- orthorhombic As4S3 (No. 62), H interstitial: the study of a defect (r2SCAN+rVV10, against HSE06's band edges) defect's formation energy in mid-gap, under the growth that favours it 1.85 eV